First-principles data

r²SCAN predicts that triclinic C₇H₅Cl₂NO₂ (space group P1̄) has a mean electronic dielectric constant ε_∞ of 3.005 and an orientationally averaged refractive index in the long-wavelength limit of 1.733. GGA-PBEsol gives trigonal PbHgSSe (space group P3m1) (remark: doubtful) a mean electronic dielectric constant ε_∞ of 9.832 and an orientationally averaged refractive index in the long-wavelength limit of 3.136. GGA-PBEsol gives rhombohedral KLiTlSb (space group R3m) (remark: doubtful) a mean electronic dielectric constant ε_∞ of 11.80 and an orientationally averaged refractive index in the long-wavelength limit of 3.435. GGA-PBEsol gives orthorhombic ordered Cs₁.₅Li₀.₅PdH₂ (space group Amm2) (remark: doubtful) a mean electronic dielectric constant ε_∞ of 7.404 and an orientationally averaged refractive index in the long-wavelength limit of 2.721. GGA-PBEsol predicts that monoclinic SrRuO₃ (SRO) (space group P2₁/m) (remark: doubtful) has a mean electronic dielectric constant ε_∞ of 8.973 and an orientationally averaged refractive index in the long-wavelength limit of 2.995. GGA-PBEsol predicts that tetragonal LaCuF₄ (space group P4/mmm) (remark: doubtful) has a mean electronic dielectric constant ε_∞ of 3.115 and an orientationally averaged refractive index in the long-wavelength limit of 1.765. GGA-PBEsol predicts that tetragonal NaAlSe₂ (space group I4̄2d) (constrained to the AgAlSe₂ lattice) has a mean electronic dielectric constant ε_∞ of 4.734, an orientationally averaged refractive index in the long-wavelength limit of 2.176 and a birefringence (n_e − n_o) of 0.100. GGA-PBEsol gives cubic BaSrAgAs (space group F4̄3m) (remark: doubtful) a mean electronic dielectric constant ε_∞ of 33.72 and an orientationally averaged refractive index in the long-wavelength limit of 5.806.